{"compound": "Ir5 Rh4(100)", "space_group": "I4/mmm", "system": "4.0 Å thick", "method": "r2SCAN+SOC", "remark": "doubtful: it includes the strain energy of another functional's geometry", "surface formation energy [J/m^2]": 2.74}
{"compound": "Bi1 In2 Ir1 O8(010)", "space_group": "Cmmm", "system": "6.9 Å thick", "method": "DFT-HSE06", "remark": "not the ground state", "surface formation energy [J/m^2]": 0.46}
{"compound": "BiGaSe3", "space_group": "P21/m", "system": "(010) surface, 3.9 Å film", "method": "DFT (LDA)", "remark": "doubtful: it includes the strain energy of another functional's geometry", "surface formation energy [J/m^2]": 0.28}
{"compound": "Cr1 Rh2(010)", "space_group": "Cmcm", "system": "20.5 Å thick", "method": "r2SCAN+rVV10", "surface formation energy [J/m^2]": 3.42}
{"compound": "AlAs (aluminum arsenide)", "system": "(110) slab, 8.0 Å thick", "method": "DFT-PBEsol", "surface formation energy [J/m^2]": 0.80}
{"compound": "Al3 Pd1 Sc3 Si2(10-10)", "space_group": "P-62m", "system": "22.8 Å thick", "method": "DFT-HSE06", "remark": "doubtful: it includes the strain energy of another functional's geometry", "surface formation energy [J/m^2]": 1.39}
{"compound": "Ba2V2O7", "space_group": "C2/m", "system": "(110) surface, 6.2 Å film", "method": "r2SCAN+rVV10", "remark": "doubtful: the cells may differ in a second way, such as a distortion that only some of them made, so their differences needn't come from the stated change", "surface formation energy [J/m^2]": 0.60}
{"compound": "CsC8 (cesium graphite)", "space_group": "P6/mmm", "system": "(10-10) slab, 12.9 Å thick", "method": "DFT-PBEsol", "surface formation energy [J/m^2]": 2.59}
{"compound": "Al2 Ga1 In3 N6(100)", "space_group": "C2", "system": "9.9 Å thick", "method": "rev-vdW-DF2", "remark": "doubtful: it includes the strain energy of another functional's geometry", "surface formation energy [J/m^2]": 1.94}
{"compound": "La3 Pt1 Te2(100)", "space_group": "I4/mmm", "system": "8.9 Å thick", "method": "PET-OMat-S (machine-learned potential)", "surface formation energy [J/m^2]": 0.67}
{"compound": "Au5 Ba1(10-10)", "space_group": "P6/mmm", "system": "16.0 Å thick", "method": "DFT-PBEsol", "surface formation energy [J/m^2]": 1.07}
{"compound": "MnVSb2O8", "space_group": "Cmmm", "system": "(100) surface, 9.7 Å film", "method": "SevenNet-l3i5 (machine-learned potential)", "surface formation energy [J/m^2]": 0.92}